First-principles data

PET-MAD-S 1.6 (machine-learned potential) run on GeSc2Te4 (I-4) finished: compression modulus = 19 GPa
DFT-PBEsol run on indium aluminum oxide In3AlO6 (Cmc21, no. 36) finished: compression modulus = 161 GPa
DFT-PBEsol run on Hf3Mn4Al (R-3m) finished: compression modulus = 164 GPa
SevenNet-l3i5 (machine-learned potential) run on Cu-Co-Ni-Ga compound CuCo4NiGa2 (R-3m, no. 166) finished: compression modulus = 180 GPa